| crystal | case | functional | remark | electronic reaction energy [eV] | reaction free energy with each gas at 1 bar (200 °C) [eV] | reaction free energy with each gas at 1 bar (300 °C) [eV] | reaction free energy with each gas at 1 bar (400 °C) [eV] |
|---|---|---|---|---|---|---|---|
| reaction Mo(acac)3(g) + 1/4 Al(CH3)3(g) → Mo(s) + 1/4 Al(acac)(CH3)2(g) + 5/2 CH3CHCHC(CH3)O(g) + 3/2 CO2(g) | acac: acetylacetonate | optB88-vdW//rev-vdW-DF2 | this method missed its lab check, putting depositions too far uphill | 1.85 | -0.72 | -1.22 | -1.72 |